First-principles data

compound & space group & case & method & remark & result \\
\hline
ZnSiO3 & R32 & +2% biaxial strain in the (0001) plane, other dimensions held & rigid-ion Morse (force field) & - & strain energy 10.99 meV per atom; avg. in-plane stress (+ = tension) 9.277 GPa \\
monoclinic ordered Ge$_{0.25}$Si$_{0.75}$O$_{2}$ & C2/m, monoclinic & (001) in-plane biaxial strain of +1%, no out-of-plane cell relaxation & rigid-ion Morse (force field) & - & strain energy 3.929 meV per atom; avg. in-plane stress (+ = tension) 7.176 GPa \\
WMoS2Se2 & P-6m2 & +3% biaxial strain in the (0001) plane & PET-OMAD-S+D3(BJ) (machine-learned potential) & - & strain energy 25.29 meV per atom; avg. in-plane stress (+ = tension) 7.407 GPa \\
hexagonal Ta$_{2}$NbN$_{3}$ & P$\bar{6}$, hexagonal & -1% biaxial strain parallel to (10$\bar{1}$0) & DFT-PBEsol & - & strain energy 4.650 meV per atom; avg. in-plane stress (+ = tension) -6.508 GPa \\
zinc-blende ZnS & F$\bar{4}$3m, cubic & uniaxial ε_[111] = +2.4%, ε$_{⊥}$ = 0 & WC & - & strain energy 4.914 meV per atom; applied uniaxial stress (σ > 0 for tension) 3.367 GPa \\
tetragonal calcium titanium oxide perovskite & - & -1.2% biaxial strain parallel to (001) & SevenNet-l3i5 (machine-learned potential) & - & strain energy 2.953 meV per atom; avg. in-plane stress (+ = tension) -3.421 GPa \\
trigonal PdNiAgIn$_{2}$ & P3m1, trigonal & +1.5% biaxial strain parallel to (0001) & MACE-MPA-0 (machine-learned potential) & - & strain energy 4.445 meV per atom; avg. in-plane stress (+ = tension) 2.473 GPa \\
tetragonal HfSnSi$_{2}$O$_{8}$ & I$\bar{4}$m2, tetragonal & +1% biaxial strain parallel to (110) & SevenNet-l3i5 (machine-learned potential) & - & strain energy 2.050 meV per atom; avg. in-plane stress (+ = tension) 2.968 GPa \\
ordered Hf$_{0.5}$Zr$_{0.5}$S$_{2}$ & - & free-standing 2D crystal, ε = +3.6% along the shortest lattice translation, zero transverse strain & CHGNet 0.3.0 (machine-learned potential) & - & strain energy 6.639 meV per atom; uniaxial membrane stress (negative in compression) 1.539 N/m \\
vacancy-ordered double perovskite potassium hexabromostannate(IV) & Fm$\bar{3}$m, cubic & +0.75% biaxial strain parallel to (001) & MACE-MPA-0+D3(BJ) (machine-learned potential) & - & strain energy 0.160 meV per atom; avg. in-plane stress (+ = tension) 0.106 GPa \\
tetragonal Ba$_{2}$SnTiO$_{6}$ & P4/mmm, tetragonal & -1.6% biaxial strain parallel to (001) & DFT-PBE & - & strain energy 7.145 meV per atom; avg. in-plane stress (+ = tension) -5.094 GPa \\
trigonal ordered PtS$_{1.4}$Se$_{0.6}$ & P3m1, trigonal & +1.6% [1$\bar{1}$00] uniaxial strain & rev-vdW-DF2 & - & strain energy 2.130 meV per atom; applied uniaxial stress (σ > 0 for tension) 2.245 GPa \\
trigonal AuCuSn$_{2}$ & P3m1, trigonal & -3.6% biaxial strain parallel to (0001) & DFT-PBEsol & doubtful & strain energy 30.36 meV per atom \\
Rb2AgInCl6 double perovskite & Fm-3m & -0.5% biaxial strain in the (001) plane & DFT (r2SCAN) & - & strain energy 0.335 meV per atom; avg. in-plane stress (+ = tension) -0.297 GPa \\
hexagonal ordered Mg$_{0.5}$Zn$_{0.5}$O & P$\bar{6}$m2, hexagonal & -0.5% biaxial strain parallel to (10$\bar{1}$0) & rigid-ion Morse (force field) & - & strain energy 0.267 meV per atom; avg. in-plane stress (+ = tension) -0.781 GPa \\
orthorhombic MnFe$_{2}$Co$_{2}$Ni$_{7}$ & Amm2, orthorhombic & -2.4% biaxial strain parallel to (001) & SevenNet-0 (machine-learned potential) & - & strain energy 11.22 meV per atom; avg. in-plane stress (+ = tension) -7.011 GPa \\
CuAu-ordered Ga2AsP & P-4m2 & +3% biaxial strain in the (001) plane & DFT-PBE & - & strain energy 13.42 meV per atom; avg. in-plane stress (+ = tension) 3.213 GPa \\
W$_{2}$MoS$_{3}$Se$_{3}$ & - & free-standing 2D crystal, uniaxial strain ε$_{yy}$ = +3.6%, y in-plane and ⊥ shortest lattice vector & GFN1-xTB (tight binding) & - & strain energy 11.14 meV per atom; uniaxial membrane stress (negative in compression) 3.107 N/m \\
orthorhombic BaPbHfZrO$_{6}$ & Pmmm, orthorhombic & -2% [010] uniaxial strain & DFT (r2SCAN) & - & strain energy 4.304 meV per atom; applied uniaxial stress (σ > 0 for tension) -4.764 GPa \\
ZrGeO4 & Cmmm & +2% uniaxial strain along [100] & PET-OMAD-S (machine-learned potential) & - & strain energy 4.511 meV per atom; applied uniaxial stress (σ > 0 for tension) 6.428 GPa \\
rhombohedral ordered ZnS$_{0.8}$Se$_{0.2}$ & R3m, rhombohedral & -0.5% [1$\bar{1}$00] uniaxial strain & PET-OMat-S (machine-learned potential) & - & strain energy 0.136 meV per atom; applied uniaxial stress (σ > 0 for tension) -0.429 GPa \\
monoclinic ordered W$_{0.2}$Mo$_{0.8}$As$_{0.6}$P$_{0.4}$ & Cm, monoclinic & (010) in-plane biaxial strain of +2%, no out-of-plane cell relaxation & SevenNet-0 (machine-learned potential) & - & strain energy 14.20 meV per atom; avg. in-plane stress (+ = tension) 6.936 GPa \\
trigonal Mn$_{2}$NiO$_{3}$ & P$\bar{3}$m1, trigonal & uniaxial ε_[0001] = -2.4%, ε$_{⊥}$ = 0 & CHGNet 0.3.0 (machine-learned potential) & - & strain energy 3.180 meV per atom; applied uniaxial stress (σ > 0 for tension) -3.826 GPa \\
rhombohedral ordered HgSe$_{0.5}$Te$_{0.5}$ & R3m, rhombohedral & +2% biaxial strain parallel to (10$\bar{1}$0) & DFT (LDA) & - & strain energy 4.835 meV per atom; avg. in-plane stress (+ = tension) 1.288 GPa \\
trigonal ordered MoS$_{0.5}$Se$_{1.5}$ & P3m1, trigonal & uniaxial ε_[0001] = +3.6%, ε$_{⊥}$ = 0 & PET-OMAD-S+D3(BJ) (machine-learned potential) & - & strain energy 5.622 meV per atom; applied uniaxial stress (σ > 0 for tension) 2.464 GPa \\
hexagonal nickel monoantimonide & - & (0001) in-plane biaxial strain of +2%, no out-of-plane cell relaxation & MACE-MPA-0 (machine-learned potential) & - & strain energy 11.43 meV per atom; avg. in-plane stress (+ = tension) 4.884 GPa \\
trigonal ordered WSe$_{1.25}$Te$_{0.75}$ & P3m1, trigonal & (0001) in-plane biaxial strain of +1.5%, no out-of-plane cell relaxation & PBE+D3(BJ) & - & strain energy 5.886 meV per atom; avg. in-plane stress (+ = tension) 2.884 GPa \\
triclinic ordered GaP$_{0.25}$As$_{0.25}$Sb$_{0.5}$ & P1, triclinic & +2.25% [100] uniaxial strain & PET-OMat-S (machine-learned potential) & - & strain energy 3.554 meV per atom; applied uniaxial stress (σ > 0 for tension) 1.936 GPa \\
rhombohedral KScO$_{2}$ & R$\bar{3}$m, rhombohedral & -1.6% biaxial strain parallel to (0001) & MACE-MPA-0 (machine-learned potential) & - & strain energy 6.520 meV per atom; avg. in-plane stress (+ = tension) -4.718 GPa \\
orthorhombic ordered InP$_{0.25}$As$_{0.75}$ & Pmm2, orthorhombic & +3.6% biaxial strain parallel to (001) & PET-OMat-S (machine-learned potential) & - & strain energy 15.68 meV per atom; avg. in-plane stress (+ = tension) 2.314 GPa \\
tetragonal ZrPbS & P4/nmm, tetragonal & -4.5% biaxial strain parallel to (001) & r2SCAN+rVV10 & doubtful: it includes the strain energy of another functional's geometry & strain energy 89.68 meV per atom \\
orthorhombic ordered Si$_{0.5}$Ge$_{0.5}$ & Ama2, orthorhombic & uniaxial ε_[010] = +2%, ε$_{⊥}$ = 0 & DFT-PBE & - & strain energy 3.769 meV per atom; applied uniaxial stress (σ > 0 for tension) 2.515 GPa \\